crystal  space group  system  method  remark  result  expt.
SrMg3  P63/mmc  +2.25% biaxial strain in the (0001) plane  LAK  -  DOS near E$_{F}$ (about ±0.2 eV) 0.609 states/eV per atom  -
NbW5IrPt  Pmm2  -  vdW-DF-cx  -  DOS near E$_{F}$ (about ±0.2 eV) 1.043 states/eV per atom  -
Mo$_{2}$N  P$\bar{3}$1m, no. 162  -  r2SCAN  -  DOS near E$_{F}$ (about ±0.2 eV) 0.602 states/eV per atom  -
PbH$_{4}$  Cmcm, no. 63  using the SnH$_{4}$ cell parameters  PBEsol  -  DOS near E$_{F}$ (about ±0.2 eV) 0.162 states/eV per atom  -
ThCr2Si2-type LaCo$_{2}$P$_{2}$  I4/mmm, no. 139  ε$_{biax}$ = +3% in the (110) plane  r2SCAN  -  DOS near E$_{F}$ (about ±0.2 eV) 0.740 states/eV per atom  -
SrPbRu$_{2}$O$_{6}$  I$\bar{4}$2m, no. 121  ε$_{biax}$ = +0.5% in the (110) plane  PBEsol  -  DOS near E$_{F}$ (about ±0.2 eV) 0.539 states/eV per atom; spin polarization P close to the Fermi level -23.67 %; maximum site-projected spin moment 0.829 μ_B; E$_{strain}$ 0.556 meV per atom; average in-plane stress (σ$_{xx}$ + σ$_{yy}$)/2 (tensile > 0) 1.660 GPa  -
tetragonal FeTe  -  -  rev-vdW-DF2  -  DOS near E$_{F}$ (about ±0.2 eV) 0.711 states/eV per atom; mean Fermi velocity ⟨v$_{F}$⟩ 2.898 10⁵ m/s; spin polarization P close to the Fermi level 14.42 %; maximum site-projected spin moment 1.972 μ_B; E − E(P63/mmc) -69.23 meV per atom  ordered moment 2.3 μB (for Fe, approximate)
L12 TaCo$_{3}$  -  -  MS2  -  DOS near E$_{F}$ (about ±0.2 eV) 0.575 states/eV per atom; mean Fermi velocity ⟨v$_{F}$⟩ 3.200 10⁵ m/s  -
ordered Nb$_{0.25}$Ta$_{0.75}$Si  Pmmm, no. 47  pressure: 5 GPa  PBEsol  -  DOS near E$_{F}$ (about ±0.2 eV) 0.402 states/eV per atom  -
Ta  Im-3m  -  revPBE  -  DOS near E$_{F}$ (about ±0.2 eV) 1.368 states/eV per atom; mean Fermi velocity ⟨v$_{F}$⟩ 5.775 10⁵ m/s  -
PtCoGeSi  Pmc21  -  revPBE  -  DOS near E$_{F}$ (about ±0.2 eV) 0.255 states/eV per atom  -
Co$_{3}$Au  Pm$\bar{3}$m, no. 221  -  vdW-DF-C09  -  DOS near E$_{F}$ (about ±0.2 eV) 1.112 states/eV per atom; mean Fermi velocity ⟨v$_{F}$⟩ 3.312 10⁵ m/s; spin polarization P close to the Fermi level -75.71 %; maximum site-projected spin moment 1.640 μ_B  -
FePtNi$_{6}$  Pmm2, no. 25  -  PBEsol  -  DOS near E$_{F}$ (about ±0.2 eV) 1.253 states/eV per atom; spin polarization P close to the Fermi level -69.32 %; maximum site-projected spin moment 2.859 μ_B  -
AuCuNiSn  Pmm2, no. 25  -  PW91  -  DOS near E$_{F}$ (about ±0.2 eV) 0.422 states/eV per atom  -
SrPb$_{3}$  Pm$\bar{3}$m, no. 221  ε$_{biax}$ = +1% in the (111) plane  r2SCAN  -  DOS near E$_{F}$ (about ±0.2 eV) 0.346 states/eV per atom; E$_{strain}$ 1.405 meV per atom; average in-plane stress (σ$_{xx}$ + σ$_{yy}$)/2 (tensile > 0) 0.743 GPa  -
AlCoPtNi  Pmmm  -  LDA  -  DOS near E$_{F}$ (about ±0.2 eV) 1.110 states/eV per atom; mean Fermi velocity ⟨v$_{F}$⟩ 2.344 10⁵ m/s; spin polarization P close to the Fermi level -44.97 %; maximum site-projected spin moment 1.098 μ_B  -
PdPb$_{2}$  I4/mcm, no. 140  pressure: 0.5 GPa  PBE  -  DOS near E$_{F}$ (about ±0.2 eV) 0.486 states/eV per atom  -
Ni$_{4}$SiHf$_{3}$  Pm, no. 6  -  r2SCAN  -  DOS near E$_{F}$ (about ±0.2 eV) 0.522 states/eV per atom  -
PdNi$_{3}$GeSi$_{3}$  Pm, no. 6  -  LAK  -  DOS near E$_{F}$ (about ±0.2 eV) 0.273 states/eV per atom  -
ordered InP$_{0.25}$As$_{0.25}$Sb$_{0.5}$  R3m, no. 160  ε$_{biax}$ = -1% in the (0001) plane  PBE  doubtful  DOS near E$_{F}$ (about ±0.2 eV) 0.050 states/eV per atom  -
BaTiGe  P4/nmm  -0.8% biaxial strain in the (001) plane  revPBE  -  DOS near E$_{F}$ (about ±0.2 eV) 1.215 states/eV per atom  -
Ga$_{2}$NP  P3m1, no. 156  -  LDA  -  DOS near E$_{F}$ (about ±0.2 eV) 0.088 states/eV per atom  -
NbHfSr2O6  P4/mmm, no. 123  -  r2SCAN  -  DOS near E$_{F}$ (about ±0.2 eV) 0.274 states/eV per atom  -
ordered Na$_{0.5}$Li$_{0.5}$Sn$_{2}$As$_{2}$  P2/m, no. 10  (001) biaxial strain, ε$_{∥}$ = +1.6%, ε$_{⊥}$ = 0  PBE  -  DOS near E$_{F}$ (about ±0.2 eV) 0.346 states/eV per atom; E$_{strain}$ 3.768 meV per atom; average in-plane stress (σ$_{xx}$ + σ$_{yy}$)/2 (tensile > 0) 1.476 GPa  -
TaW$_{2}$  Fmmm, no. 69  uniaxial strain ε = -2.4% along [001]  SCAN  -  DOS near E$_{F}$ (about ±0.2 eV) 0.422 states/eV per atom; mean Fermi velocity ⟨v$_{F}$⟩ 8.126 10⁵ m/s  -
PtNiGeSi  Pm, no. 6  (100) biaxial strain, ε$_{∥}$ = +3%, ε$_{⊥}$ = 0  PBEsol  -  DOS near E$_{F}$ (about ±0.2 eV) 0.309 states/eV per atom; E$_{strain}$ 25.81 meV per atom; average in-plane stress (σ$_{xx}$ + σ$_{yy}$)/2 (tensile > 0) 9.128 GPa  -
TaNbCN  R3m, no. 160  ε$_{biax}$ = +1% in the (10$\bar{1}$0) plane  PBE  -  DOS near E$_{F}$ (about ±0.2 eV) 0.295 states/eV per atom; mean Fermi velocity ⟨v$_{F}$⟩ 7.699 10⁵ m/s; E$_{strain}$ 3.899 meV per atom; average in-plane stress (σ$_{xx}$ + σ$_{yy}$)/2 (tensile > 0) 5.501 GPa  -
Ni$_{3}$Cu$_{3}$Sn$_{2}$  Pmm2, no. 25  -  r2SCAN  -  DOS near E$_{F}$ (about ±0.2 eV) 0.519 states/eV per atom  -
α-Sn  -  (111) biaxial strain, ε$_{∥}$ = +1%, ε$_{⊥}$ = 0  LDA  -  DOS near E$_{F}$ (about ±0.2 eV) 0.074 states/eV per atom; E$_{strain}$ 2.074 meV per atom; average in-plane stress (σ$_{xx}$ + σ$_{yy}$)/2 (tensile > 0) 0.994 GPa  -
Fe$_{4}$PtNi$_{3}$  P4/mmm, no. 123  strained +4.5% in shear between [001] and [110]  PBEsol  -  DOS near E$_{F}$ (about ±0.2 eV) 0.661 states/eV per atom; spin polarization P close to the Fermi level -34.86 %; maximum site-projected spin moment 2.631 μ_B; E$_{strain}$ 9.824 meV per atom; shear stress 6.086 GPa  -
VWN2  Pmm2  -2.4% uniaxial strain along [001], other dimensions held  PBE  -  DOS near E$_{F}$ (about ±0.2 eV) 0.471 states/eV per atom; mean Fermi velocity ⟨v$_{F}$⟩ 3.996 10⁵ m/s; E$_{strain}$ 11.88 meV per atom; uniaxial tensile stress (negative in compression) -16.52 GPa  -
LaFe3Sn2  P6/mmm  -  RPBE  -  DOS near E$_{F}$ (about ±0.2 eV) 0.921 states/eV per atom; spin polarization P close to the Fermi level -17.25 %; maximum site-projected spin moment 2.351 μ_B  -